When zirconium interfacial diffusion at the coincidence-lattice interface of Mo(110) against Ti-terminated TiN(111) (matched at 14:13 surface cells, rotated by 0.8°, TiN strained by 0.2% and -2.7%) is calculated with GGA-PBEsol (remark: the same calculation in r2SCAN missed its lab check; an idealized interface), the segregation energy from its most stable site in bulk Mo (negative if bound) is 0.12 eV.

When Sn migration by the vacancy mechanism in RuTi (Pm-3m) (on Ti's site, paired with a vacancy of Ti) is calculated with optB86b-vdW on r2SCAN geometries (remark: not checked against measurements), the solute-vacancy binding energy (positive if they attract) is 0.05 eV.

When the Mg_In-Zr_In associate in cubic indium oxide (charge 0, on the In site with 6 O at 2.18 Å and the In site with 6 O at 2.13 to 2.23 Å, atom: Mg with 6 O at 2.11 to 2.23 Å, part of the defect) is calculated with r²SCAN, the Bader charge of Mg (ground state) is 1.70 e.

We ran r²SCAN on the point defect Be_i in rhodium silicide (RhSi) (Pnma) (remark: not checked against measurements) and found that its solution energy (against bulk Be) is 0.25 eV.

When an ordered monolayer of the alkyne C14H26 (Si-H* + R-C≡CH → Si-CH=CHR*, R = dodecyl) on (110)-oriented silicon passivated with one hydrogen atom on each topmost atom (4.79 molecules per nm², 2 per cell) is calculated with rev-vdW-DF2, the number of gauche bonds in the tails is 0 per cell, the mean number of bonds to the surface is 1 per molecule and the mean bond length from the molecule's C to the surface's Si is 1.88 Å.

When *Si2H6 + *Br → *SiH3SiH2 + *HBr on tetragonal MoSi2(112), Si-terminated, with 6.5 Br/nm² preadsorbed (1.24 nm² cell) is calculated with rev-vdW-DF2 (remark: this method missed its lab check on clean surfaces' barriers; the layer has a lower arrangement that the search missed; the barrier may be too high, as the path starts above the reactants' lowest state; the surface itself rearranges; the layer rearranges into a higher form than its reference, and a lower one may exist), the energy of the transition state less that on the clean surface, both relative to the gas is 1.43 eV.

We ran DD-RSH-CAM on the point defect Y_Al in ordered AlSb0.5As0.5 (P-4m2) (an ordered alloy) and found that its distance from the Y atom to its nearest neighbour, As (charge 0) is 2.75 Å and its displacement of the Y atom from the lattice site (charge 0) is 0.28 Å.

We ran HSE06-D3(BJ)//r2SCAN+rVV10 on the reaction O-H* + B(NMe2)3 → O-B(NMe2)2* + HNMe2 (first ligand exchange) on α-cristobalite SiO2(101) with 4.9 single silanols per nm² (1.63 nm² cell) and found that its calculated gap of the thin slab with its surface states (before the step) is 7.75 eV, its highest occupied level of the slab (before the step, relative to vacuum) is -9.19 eV, its lowest unoccupied level of the slab (before the step, relative to vacuum) is -1.44 eV, its calculated gap of the thin slab with its surface states (at the transition state) is 4.76 eV, its calculated gap of the thin slab with its surface states (after the step, with any gaseous product gone) is 4.55 eV and its highest occupied level of the slab (after the step, with any gaseous product gone, relative to vacuum) is -5.64 eV.

When gaseous BHMe2 (name: dimethylborane) is calculated with binary-encounter-Bethe (BEB) theory on Hartree-Fock orbitals with an ωB97M-V threshold (remark: this method missed its lab check), the peak total electron-impact ionization cross section is 8.23 Å².

We ran r2SCAN with half a core hole on an O atom (neighbours Ga at 1.91 Å (which has 4 O), Ga at 1.98 Å (4 O), Zn at 2.03 Å (4 O), In at 2.29 Å (5 O); 3.05 Å from the defect) at an O vacancy (charge +2; the missing O was bonded to 2 In and 2 Zn; nearest metals Zn at 2.2 Å, Zn at 2.2 Å, Ga at 2.7 Å, In at 2.8 Å and In at 2.9 Å) in amorphous InGaZnO_x (In/Ga/Zn molar ratio 1/1/4) (remark: such values missed their lab check; a learned potential made the glass) and found that its shift of the onset of the O K-edge absorption (relative to the same atom without the defect) is 0.63 eV and its shift of the centroid of the O K-edge absorption (relative to the same atom without the defect) is 0.30 eV.

We ran LDA on rutile TiO2 with 2 Al for Ti and 1 O vacancy in 8 formula units (lowest arrangement found, (101) film clamped to the lattice of RuO2, space group P1, the ideal rutile cell's axes) (remark: not checked against measurements; the film keeps a shear from its dopants' order) and found that its lattice constant a is 4.536 Å, its lattice constant b is 4.431 Å and its lattice constant c is 2.934 Å.

When the point defect O_i in ditungsten carbide (W2C) (P-31m) (most stable site, O next to 4 W and 3 C, O taken from H2O with release of H2) is calculated with PBEsol on rescaled r2SCAN geometries (remark: not checked against measurements), the solution energy (without zero-point energy) is 2.33 eV and the solution energy (with zero-point energy from r2SCAN) is 2.13 eV.

We ran HSE06 on r2SCAN geometries on a Ga atom (bonded to 4 O; 3.56 Å from the defect) at an O vacancy holding one H (charge -1; as H on metal; the missing O was bonded to 3 Ga; nearest metals Ga at 1.7 Å, Ga at 1.7 Å, Ga at 1.7 Å, Ga at 3.5 Å and Ga at 3.7 Å) in amorphous InGaZnO_x (In/Ga/Zn molar ratio 1/4/1) (remark: such values missed their lab check; a learned potential made the glass; metals trap two of the electrons, and in HSE06 such forms are almost never as stable as charge +1) and found that its quadrupole coupling C_Q of ⁷¹Ga is -17.1 MHz.

When the reaction SiBrI2* → SiBrI* + I* on Si-terminated Mo5Si3(110) is calculated with harmonic transition-state theory on r2SCAN+rVV10//rev-vdW-DF2 (remark: the same calculation in rev-vdW-DF2 missed its lab check on barriers; the saddle is mainly another motion than the bond's breaking; further bonds break past the saddle), the log10 of the forward rate constant in s⁻¹ (200 °C) is 11.1, the log10 of the forward rate constant in s⁻¹ (300 °C) is 11.4, the log10 of the forward rate constant in s⁻¹ (400 °C) is 11.6 and the log10 of the backward rate constant in s⁻¹ (300 °C, per site at unit coverages) is 1.1.

When Mn on Ti's site in rutile TiO2 (P42/mnm) (net spin 3 μB at charge 0 and 4 μB at charge -1) is calculated with HISS (remark: depends on the cell's size; such barriers missed their lab check, and real ones can be far lower), the Marcus capture barrier (electron capture at charge 0) is 0.26 eV.

When one CH4 molecule on a free-standing h-BN sheet one atomic layer thick with a hole made by removing 16 atoms in four pyrene-fused rings, its 10 edge atoms each bearing a single H (the relaxed defect's two sides differ, and one is called the upper, in its physisorption well on the way in from above) is calculated with HSE06-D3(BJ) on r2SCAN+rVV10 geometries, the calculated gap between the filled and empty levels at Γ (in a periodic sheet of 122 atoms) is 5.78 eV.

When the band of the antisymmetric C-H stretch of CH3 bonded to C (6 modes per cell) at the reacting site after the step SiH3(NiPr2) → SiH3* + NiPr2* on bare Ru(0001) (1.0 nm² cell) is calculated with GGA-PBEsol (remark: such values missed their lab check in r2SCAN+rVV10; the product may have lower forms), the harmonic wavenumber (intensity-weighted mean) is 3040 cm-1.

We ran r2SCAN on HSE06 geometries on Ge on Zr's site next to Ti on Zr's site in monoclinic ZrO2 (P21/c) (charge +1, spin 1/2, about C1 symmetry, nucleus: Zr with 7 O at 2.02 to 2.32 Å, 2.23 Å from the atom with the most spin) (remark: a lower, rearranged state exists; the isotropic part is numerically unsure by about 3 MHz; the isotropic part lacks core polarization; in a test radical the isotropic part was over 25% off the all-electron value) and found that its isotropic ⁹¹Zr hyperfine coupling a is 6.76 MHz.

When the gas-phase abstraction Co(Me-amd)2 + H → Co(CH3NC(CH3)NCH2)(Me-amd) + H2 (Me-amd: N,N'-dimethylacetamidinate) is calculated with transition-state theory with Eckart tunneling on PBE0-D3(BJ)//ωB97X-D3(BJ) (remark: not checked against measurements; spin-contaminated; part of the path wasn't followed, so the barrier may be higher; overstated, as the saddle lies below the reactants), the log10 of the rate constant in cm³ molecule⁻¹ s⁻¹ (100 °C, high-pressure limit) is -8.8, the log10 of the rate constant in cm³ molecule⁻¹ s⁻¹ (200 °C, high-pressure limit) is -9.2, the log10 of the rate constant in cm³ molecule⁻¹ s⁻¹ (300 °C, high-pressure limit) is -9.5 and the log10 of the rate constant in cm³ molecule⁻¹ s⁻¹ (400 °C, high-pressure limit) is -9.8.

We ran LAK on r2SCAN geometries on a Zn atom (bonded to 4 O; to 5 O without the defect; 2.35 Å from the defect) at an O vacancy (charge +2; the missing O was bonded to 4 Zn; nearest metals Zn at 2.0 Å, Zn at 2.4 Å, Zn at 2.8 Å, Zn at 2.8 Å and Zn at 3.1 Å) in amorphous InZnO_x (In/Zn = 1/2) (remark: such values missed their lab check; a learned potential made the glass; includes a lasting rearrangement of the glass) and found that its quadrupole coupling C_Q of ⁶⁷Zn is 15.3 MHz.

When the dissociation of adsorbed CH3CH(CH3)OH into adsorbed CH3CH(CH3)O and H on I-precovered Mo(110) (5.3 I atoms per nm²) (1.12 nm² cell) is calculated with RPBE//rev-vdW-DF2 (remark: any barrier to entering the layer is left out), the energy of the transition state relative to the gas-phase reactant is 1.04 eV.

When the reaction Si-CH3 + CH3OH → Si-OCH3 + CH4 of one molecule with one Si-CH3 bond in OSG (SiCOH) with one methyl group per Si atom (modeled as Si22C22O33H66) (at one 1.85 Å bond picked for a low product, with the attacked Si bonded to 3 O and 1 C, and the leaving C to 3 H and 1 Si at angles of 111°, 111° and 112° to the bond) is calculated with r2SCAN+rVV10 (remark: not checked against measurements; the glass is a bond-switching model), the energy of the molecule beside the bond before it reacts (relative to the free gas and the empty glass) is -0.04 eV.

When the Lu_Hf-Cu_i associate in baddeleyite-type hafnium oxide (charge -1, spin 1/2, about C1 symmetry, nucleus: Hf with 7 O at 2.08 to 2.30 Å and 1 Cu at 2.59 Å, 2.59 Å from the atom with the most spin) is calculated with PBEsol on HSE06 geometries (remark: this charge is never the stable one), the net spin on the atom (in its Voronoi cell) is 0.141 electrons.

When an O atom (bonded to 3 In and 1 Ga; 2.94 Å from the defect) at an O vacancy holding one H (charge -1; as H on metal; the missing O was bonded to 3 In and 1 Ga; nearest metals In at 2.1 Å, In at 2.2 Å, Ga at 2.5 Å, In at 2.7 Å and In at 3.6 Å) in amorphous InGaO_x (In/Ga = 3/1) is calculated with r²SCAN (remark: such values missed their lab check; a learned potential made the glass; it may ionize in a larger cell; metals trap two of the electrons, and in HSE06 such forms are almost never as stable as charge +1), the quadrupole coupling C_Q of ¹⁷O is 2.11 MHz and the field-gradient asymmetry η is 0.72.